Sn$_{3}$Si$_{2}$Ge$_{2}$C$_{3}$ (space group Cm) was studied in MACE-MPA-0 (machine-learned potential), where its shear modulus (Hill average) equals 31.63 GPa, its Young's modulus (Hill average) equals 84.03 GPa, its highest zone-centre vibration of the computed cell equals 554.0 cm⁻¹, its energy of mixing from Sn3Si4C3 and Sn3Ge4C3 in the Cm structure equals 26.72 meV/atom, its Poisson's ratio (Hill average) equals 0.328 and its longitudinal speed of sound in a polycrystal equals 4.682 km/s.
Mo$_{5}$GeSi$_{4}$ (space group P4/mmm) was studied in PET-MAD-S 1.6 (machine-learned potential), where its shear modulus (Hill average) equals 65.80 GPa, its Young's modulus (Hill average) equals 177.9 GPa, its elastic constant C11 equals 253.6 GPa, its elastic constant C12 equals 144.9 GPa, its elastic constant C13 equals 194.8 GPa and its elastic constant C33 equals 237.0 GPa.
Within PET-OMat-S (machine-learned potential), MgHgZn2S4 (space group I-42m) is found to have a shear modulus (Hill average) of 24.46 GPa, a Young's modulus (Hill average) of 64.62 GPa, an elastic constant C11 of 78.39 GPa, an elastic constant C12 of 49.49 GPa, an elastic constant C13 of 50.54 GPa and an elastic constant C33 of 83.52 GPa.
Y$_{2}$AuZnSi$_{2}$ (space group P-6m2) was studied in SevenNet-0 (machine-learned potential), where its shear modulus (Hill average) equals 24.67 GPa, its Young's modulus (Hill average) equals 67.84 GPa, its elastic constant C11 equals 142.6 GPa, its elastic constant C12 equals 91.95 GPa, its elastic constant C13 equals 71.04 GPa and its elastic constant C33 equals 94.22 GPa.
Within PET-MAD-S 1.6 (machine-learned potential), BaZrN2 (space group I-42d) is found to have a shear modulus (Hill average) of 26.10 GPa, a Young's modulus (Hill average) of 71.13 GPa, an elastic constant C11 of 184.5 GPa, an elastic constant C12 of 64.27 GPa, an elastic constant C13 of 73.42 GPa and an elastic constant C33 of 76.28 GPa.
LiMgCuSn (space group F-43m) was studied in PET-OMAD-S (machine-learned potential), where its shear modulus (Hill average) equals 24.22 GPa, its Young's modulus (Hill average) equals 64.21 GPa, its elastic constant C11 equals 72.97 GPa, its elastic constant C12 equals 55.62 GPa, its elastic constant C44 equals 46.69 GPa and its Poisson's ratio (Hill average) equals 0.326.
Within PET-OMat-S (machine-learned potential), Cu$_{3}$Ti (space group Fm-3m) is found to have a shear modulus (Hill average) of 37.76 GPa, a Young's modulus (Hill average) of 103.8 GPa, an elastic constant C11 of 149.2 GPa, an elastic constant C12 of 131.5 GPa, an elastic constant C44 of 87.99 GPa and a Poisson's ratio (Hill average) of 0.374.
Within GGA-PBEsol, Cd$_{3}$Mg$_{3}$S$_{5}$Te (space group P3m1) is found to have a shear modulus (Hill average) of 16.29 GPa, a Young's modulus (Hill average) of 44.42 GPa, an elastic constant C11 of 78.82 GPa, an elastic constant C12 of 46.90 GPa and an elastic constant C13 of 38.03 GPa.
Nb$_{4}$Ru$_{2}$Mo$_{3}$ (space group P-3m1) was studied in MACE-MPA-0 (machine-learned potential), where its shear modulus (Hill average) equals 94.83 GPa, its Young's modulus (Hill average) equals 254.3 GPa, its elastic constant C11 equals 389.1 GPa, its elastic constant C12 equals 205.9 GPa, its elastic constant C13 equals 210.0 GPa and its elastic constant C33 equals 369.2 GPa.
Cu2InAlOSe3 (space group P1) was studied in MACE-MPA-0+D3(BJ) (machine-learned potential), where its shear modulus (Hill average) equals 20.05 GPa, its Young's modulus (Hill average) equals 54.34 GPa, its Poisson's ratio (Hill average) equals 0.355, its longitudinal speed of sound in a polycrystal equals 4.016 km/s, its transverse speed of sound in a polycrystal equals 1.905 km/s and its elastic Debye temperature equals 236.7 K.
LiCdBi (space group F-43m) was studied in PET-OMAD-S (machine-learned potential), where its shear modulus (Hill average) equals 17.67 GPa, its Young's modulus (Hill average) equals 45.81 GPa, its elastic constant C11 equals 53.77 GPa, its elastic constant C12 equals 29.37 GPa, its elastic constant C44 equals 22.65 GPa and its Poisson's ratio (Hill average) equals 0.296.
Ga$_{3}$AlBP$_{5}$ (space group R3m) was studied in PET-MAD-S 1.6 (machine-learned potential), where its shear modulus (Hill average) equals 57.92 GPa, its Young's modulus (Hill average) equals 143.2 GPa, its elastic constant C11 equals 168.4 GPa, its elastic constant C12 equals 51.97 GPa, its elastic constant C13 equals 41.81 GPa and its elastic constant C33 equals 208.0 GPa.
Ti$_{3}$NbCN$_{3}$ (space group R3m) was studied in PET-MAD-S 1.6 (machine-learned potential), where its shear modulus (Hill average) equals 151.8 GPa, its Young's modulus (Hill average) equals 380.0 GPa, its elastic constant C11 equals 442.4 GPa, its elastic constant C12 equals 144.4 GPa, its elastic constant C13 equals 173.5 GPa and its elastic constant C33 equals 426.0 GPa.
Within GGA-PBEsol, Ca$_{4}$Mg$_{4}$Sn$_{3}$Ge (space group I4mm) is found to have a shear modulus (Hill average) of 28.82 GPa, a Young's modulus (Hill average) of 70.78 GPa, a highest zone-centre vibration of the computed cell of 276.2 cm⁻¹, an energy of mixing from CaMgSn and CaMgGe in the P4/nmm structure of 8.966 meV/atom, a Poisson's ratio (Hill average) of 0.228 and a longitudinal speed of sound in a polycrystal of 4.726 km/s.
YRhAuIn (space group Pmmm) was studied in MACE-MPA-0 (machine-learned potential) (remark: doubtful: it relaxed to a cell whose proportions differ from the given one's by over 8%), where its shear modulus (Hill average) equals 31.11 GPa, its Young's modulus (Hill average) equals 83.80 GPa, its Poisson's ratio (Hill average) equals 0.347, its longitudinal speed of sound in a polycrystal equals 3.558 km/s, its transverse speed of sound in a polycrystal equals 1.724 km/s and its elastic Debye temperature equals 212.6 K.
Pd$_{4}$CuSi$_{3}$ (space group P4/mmm) was studied in PET-MAD-S 1.6 (machine-learned potential), where its shear modulus (Hill average) equals 23.10 GPa, its Young's modulus (Hill average) equals 66.08 GPa, its elastic constant C11 equals 171.9 GPa, its elastic constant C12 equals 148.0 GPa, its elastic constant C13 equals 150.4 GPa and its elastic constant C33 equals 180.9 GPa.
Within GGA-PBEsol, YCuSe2 (space group C2/m) is found to have a shear modulus (Hill average) of 27.31 GPa, a Young's modulus (Hill average) of 70.73 GPa, a Poisson's ratio (Hill average) of 0.295, a longitudinal speed of sound in a polycrystal of 4.021 km/s and a transverse speed of sound in a polycrystal of 2.169 km/s.
Rb$_{2}$CsKAg$_{4}$Te$_{4}$ (space group C2/m) was studied in PET-OMAD-S (machine-learned potential), where its shear modulus (Hill average) equals 14.36 GPa, its Young's modulus (Hill average) equals 36.13 GPa, its highest zone-centre vibration of the computed cell equals 150.2 cm⁻¹, its energy of mixing from RbKAg2Te2 and RbCsAg2Te2 in the P-3m1 structure equals 6.177 meV/atom, its Poisson's ratio (Hill average) equals 0.258 and its longitudinal speed of sound in a polycrystal equals 2.889 km/s.
HfRuIrAl (space group F-43m) was studied in DFT-LDA, where its shear modulus (Hill average) equals 124.8 GPa, its Young's modulus (Hill average) equals 320.0 GPa, its elastic constant C11 equals 415.2 GPa, its elastic constant C12 equals 160.1 GPa, its elastic constant C44 equals 123.0 GPa and its Poisson's ratio (Hill average) equals 0.282.
Mg$_{5}$Se$_{2}$Te$_{3}$ (space group I-4m2) was studied in GGA-PBEsol, where its shear modulus (Hill average) equals 12.49 GPa, its Young's modulus (Hill average) equals 33.95 GPa, its elastic constant C11 equals 61.73 GPa, its elastic constant C12 equals 25.61 GPa and its elastic constant C13 equals 35.46 GPa.
Within PET-OMAD-S (machine-learned potential), Ag2LiRhH6 (space group Fm-3m) is found to have a shear modulus (Hill average) of 16.11 GPa, a Young's modulus (Hill average) of 45.34 GPa, an elastic constant C11 of 118.9 GPa, an elastic constant C12 of 61.94 GPa, an elastic constant C44 of 10.80 GPa and a highest zone-centre vibration of the computed cell of 2125 cm⁻¹.
VMoSb$_{4}$ (space group Cm) was studied in PET-OMAD-S (machine-learned potential), where its shear modulus (Hill average) equals 67.62 GPa, its Young's modulus (Hill average) equals 167.4 GPa, its Poisson's ratio (Hill average) equals 0.238, its longitudinal speed of sound in a polycrystal equals 4.797 km/s, its transverse speed of sound in a polycrystal equals 2.813 km/s and its elastic Debye temperature equals 339.1 K.
Within PET-OMat-S+D3(BJ) (machine-learned potential), I$_{3}$BrCl$_{4}$ (space group Pm) is found to have a shear modulus (Hill average) of 4.44 GPa, a Young's modulus (Hill average) of 11.47 GPa, a highest zone-centre vibration of the computed cell of 297.4 cm⁻¹, an energy of mixing from ICl and BrCl in the Cm structure of 13.48 meV/atom and a Poisson's ratio (Hill average) of 0.294.
Within SevenNet-l3i5 (machine-learned potential), MgNi$_{2}$Ga (space group P4/mmm) is found to have a shear modulus (Hill average) of 38.76 GPa, a Young's modulus (Hill average) of 106.4 GPa, an elastic constant C11 of 196.6 GPa, an elastic constant C12 of 94.87 GPa, an elastic constant C13 of 130.8 GPa and an elastic constant C33 of 149.0 GPa.